We ran vdW-DF-C09 on rhombohedral hafnium disulfide (HfS2) (R-3m) (uniaxial strain ε = +1% along [0001]) and found that its elastic strain energy is 0.278 meV per atom and its uniaxial stress σ (positive in tension) is 0.386 GPa. When rhombohedral Al2PAs (R3m) (biaxial ε∥ = +1.5%, (0001) plane) is calculated with DFT (PBEsol), the elastic strain energy is 5.059 meV per atom and the mean in-plane stress σ∥ (positive = tensile) is 2.470 GPa. When trigonal Hf2ZrSnSe8 (P3m1) (sheared by +3.6% between the [11-20] and [0001] axes) is calculated with r²SCAN+D3(BJ)-ATM, the elastic strain energy is 0.918 meV per atom and the shearing stress is 0.313 GPa. When monoclinic Sr4CdHgAs4 (Cm) (biaxial ε∥ = +1%, (001) plane) is calculated with DFT (r2SCAN), the elastic strain energy is 1.558 meV per atom and the mean in-plane stress σ∥ (positive = tensile) is 0.854 GPa. We ran DFT-LDA on Ba2SrAs2 (P-3m1) (+0.75% biaxial strain in the (0001) plane) and found that its elastic strain energy is 0.838 meV per atom and its mean in-plane stress σ∥ (positive = tensile) is 0.556 GPa. We ran DFT (PBEsol) on tetragonal Zr3GeO8 (I-42m) (biaxial ε∥ = +2%, (110) plane) and found that its elastic strain energy is 8.892 meV per atom and its mean in-plane stress σ∥ (positive = tensile) is 6.305 GPa. We ran SevenNet-l3i5 (machine-learned potential) on tetragonal tantalum nitride (TaN) (I41md) (biaxial ε∥ = +0.8%, (001) plane) and found that its elastic strain energy is 3.152 meV per atom and its mean in-plane stress σ∥ (positive = tensile) is 5.728 GPa. When 27R-silicon carbide (R3m) (uniaxial strain ε = -3% along [1-100]) is calculated with DFT (r2SCAN), the elastic strain energy is 14.90 meV per atom and the uniaxial stress σ (positive in tension) is -15.46 GPa.